Simulation summary

Q: What does DFT (PBEsol) give for a Hg$_\text{Ga}$ center in Ga1 Pt1 Sr1 (space group P6$_{3}$/mmc, hexagonal) (substituted fraction x = 1/8)?
A: The density of electronic states g(E) within roughly 0.4 eV on either side of the Fermi level is 0.539 states/eV per atom.

Task: estimate the DFT (r2SCAN) result for Al9 Cu4 Rh2 (space group R3, rhombohedral).
Answer: density of electronic states g(E) within roughly 0.4 eV on either side of the Fermi level 0.213 states/eV per atom and mixing energy relative to Cu$_{2}$Al$_{3}$ and Rh$_{2}$Al$_{3}$ in the P$\bar{3}$m1 structure -92.29 meV atom⁻¹